Simulation summary

hybrid DFT (HSE06) run on α-aluminium oxide, substitutional Y impurity at the Al site (Y_Al), charge +1, spin 1/2, about C1 symmetry, nucleus: Al with 6 O at 1.84 to 1.98 Å, 1.88 Å from the atom with the most spin (remark: the isotropic part lacks core polarization) finished: isotropic ²⁷Al hyperfine coupling a = -17.6 MHz, axial ²⁷Al hyperfine coupling b (A∥ = a + 2b) = 0.89 MHz